{"compound": "D0a Cu₃Ti", "method": "r²SCAN", "energy below which phonons contribute half of the electrical resistivity at 77 K [meV]": 14}
{"compound": "α-Ta2C", "space_group": "P-3m1", "method": "r²SCAN", "energy below which phonons contribute half of the electrical resistivity at 77 K [meV]": 17}